Computed values

Compound  Symmetry  Case  Theory  Remark  Result
gallium mononitride (GaN)  -  Fe–P defect pair (Fe_Ga–P_N), in its lowest form at each charge  r²SCAN  not checked against measurements  Ω_rel at q = 0 14.5 Å^3; strain derivative of the formation energy in charge state 0 under tensile biaxial strain in the (001) plane -290 meV/%; dE_f/dε (uniaxial stress ∥ [100], tensile ε > 0, q = 0) -98 meV/%
carborundum (SiC)  F-43m  S_C at the C core of the 30° Shockley partial dislocation, Burgers vector 1/6⟨112⟩, line along ⟨110⟩, glide plane (111), core structure: glide set, with its core atoms paired along the line, one defect per 12.3 Å of line  dielectric-dependent r²SCAN hybrid on r²SCAN geometries  the same calculation in r2SCAN missed its lab check in Si  binding energy to the dislocation (positive = attractive) for a mid-gap Fermi level, charge state +1 at the core and +2 in the bulk 1.33 eV